First-principles data

Sr2P2S6 [P21/c], (100) surface, ending in S over S and Sr, from the bulk band edges by HSE06 => conduction band minimum below the vacuum level 2.22 eV